Simulation summary

Calculations on the (10-11) surface of Ti7Ni6 (space group R-3m) (8.2 Å film) with r²SCAN yield a ⟨dNN⟩ of 2.459 Å, a film thickness t from the outermost nuclear positions of 7.490 Å and a minimum interatomic distance of 2.356 Å.
Calculations on a (101̄1)-oriented surface of HfCo₆Si₆ (space group P6/mmm, #191) (d_slab = 3.7 Å) with r²SCAN yield a ⟨dNN⟩ of 2.228 Å, a film thickness t from the outermost nuclear positions of 4.382 Å and a minimum interatomic distance of 2.145 Å.
With r²SCAN, we obtain for a (110)-oriented surface of Y₃Au₂Zn (space group P4/mmm, #123) (d_slab = 10.1 Å) a ⟨dNN⟩ of 2.969 Å, a film thickness t from the outermost nuclear positions of 7.662 Å and a minimum interatomic distance of 2.940 Å.
With r²SCAN, we obtain for the (100) surface of CaCoNiGe2 (space group I-4m2) (7.9 Å film) a ⟨dNN⟩ of 2.430 Å, a film thickness t from the outermost nuclear positions of 6.429 Å and a minimum interatomic distance of 2.269 Å.